First-principles data

| crystal | system | method | remark | result |
|---|---|---|---|---|
| CH3-functionalized a-SiO2 with 4.1 Si-CH3 sites per nm² | Cl atom (bonded to Si of the surface) of reacted HfCl4 (split into Cl3Hf (on O) and Cl (on Si)), areal coverage of 0.69 per square nanometer | r²SCAN+rVV10 | one small patch, and a learned potential made the glass; other products may be lower | interatomic distance of the Cl-Si bond (adsorbate to substrate) 2.05 Å; height above the topmost non-hydrogen atom of the adsorbate-free surface -0.4 Å |
| bare Ru(0001) | Cl atom (bonded to Si, and to Ru of the surface) of intact adsorbed SiMe3Cl, coverage 0.99 per nm² | r²SCAN+rVV10 | at best metastable, as a reacted form is lower | Cl-Si bond distance 2.14 Å; interatomic distance of the Cl-Ru bond (adsorbate to substrate) 2.54 Å; height above the topmost non-hydrogen atom of the adsorbate-free surface 2.6 Å |
| bare (110)-oriented molybdenum surface | Cl atom (bonded to Si, and to Mo of the surface; one of 4 alike) of intact adsorbed Si2Cl6, areal coverage of 0.89 per square nanometer | r²SCAN+rVV10 | at best metastable, as a reacted form is lower | Cl-Si bond distance 2.07 Å; interatomic distance of the Cl-Mo bond (adsorbate to substrate) 2.73 Å; height above the topmost non-hydrogen atom of the adsorbate-free surface 2.8 Å |
| 0.25 ML O(fcc)/Ir(111)-(2×2) | Cl atom (in Cl3Si; bonded to Si, and to Ir of the surface) of reacted SiCl4 (split into Cl3Si (on Ir and O) and Cl (on Ir)), areal coverage of 0.98 per square nanometer | r²SCAN+rVV10 | other products may be lower | Cl-Si bond distance 2.13 Å; interatomic distance of the Cl-Ir bond (adsorbate to substrate) 2.51 Å; height above the topmost non-hydrogen atom of the adsorbate-free surface 1.3 Å |
| clean TiN(100) | Cl atom (bonded to Si, and to Ti of the surface; one of 4 alike) of intact adsorbed SiCl4, areal coverage of 0.86 per square nanometer | r²SCAN+rVV10 | at best metastable, as a reacted form is lower | Cl-Si bond distance 2.22 Å; interatomic distance of the Cl-Ti bond (adsorbate to substrate) 2.60 Å; height above the topmost non-hydrogen atom of the adsorbate-free surface 2.5 Å |
| clean α-Al2O3(0001) | Cl atom (bonded to Si; one of 4 alike) of intact adsorbed Si2Cl6, areal coverage of 0.73 per square nanometer | r²SCAN+rVV10 | at best metastable, as a reacted form is lower | Cl-Si bond distance 2.01 Å; height above the topmost non-hydrogen atom of the adsorbate-free surface 2.7 Å |
| amorphous InGaZnO4 with 6.9 OH groups/nm² | Cl atom (in Cl5Si2; bonded to Si; one of 5 alike) of reacted Si2Cl6 (split into Cl5Si2 (on O) and Cl (on Ga)), areal coverage of 0.86 per square nanometer | r²SCAN+rVV10 | one small patch, and a learned potential made the glass; the surface is metastable, as it has a lower form; other products may be lower | Cl-Si bond distance 2.04 Å; height above the topmost non-hydrogen atom of the adsorbate-free surface 3.4 Å |
| clean Si(100)-p(2×2) with buckled dimers | Cl atom (bonded to Si of the surface) of reacted ClF3 (split into Cl (on Si) and 3 × F (on Si)), areal coverage of 0.85 per square nanometer | r²SCAN+rVV10 | other products may be lower | interatomic distance of the Cl-Si bond (adsorbate to substrate) 2.07 Å; height above the topmost non-hydrogen atom of the adsorbate-free surface 1.7 Å |
| clean NiSi(010) slab (Miller indices referred to the Pnma cell with b shortest) | Cl atom (in CH3Cl2Si; bonded to Si, and to Ni of the surface) of reacted SiMeCl3 (split into CH3Cl2Si (on Ni and Si) and Cl (on Si)), areal coverage of 0.89 per square nanometer | r²SCAN+rVV10 | the thin slab distorts; the surface is metastable, as it has a lower form; other products may be lower | Cl-Si bond distance 2.15 Å; interatomic distance of the Cl-Ni bond (adsorbate to substrate) 2.43 Å; height above the topmost non-hydrogen atom of the adsorbate-free surface 2.5 Å |
| bare (111)-oriented rhodium surface | Cl atom (in ClSi; bonded to Si) of reacted SiH3Cl (split into ClSi (on Rh) and 3 × H (on Rh)), areal coverage of 1.01 per square nanometer | r²SCAN+rVV10 | other products may be lower | Cl-Si bond distance 2.03 Å; height above the topmost non-hydrogen atom of the adsorbate-free surface 3.7 Å |
| clean monoclinic ZrO2(-111) slab | Cl atom (in Cl3Si; bonded to Si) of reacted SiCl4 (split into Cl3Si (on O and Zr) and Cl (on Zr)), areal coverage of 0.75 per square nanometer | r²SCAN+rVV10 | other products may be lower | Cl-Si bond distance 2.01 Å; height above the topmost non-hydrogen atom of the adsorbate-free surface 3.1 Å |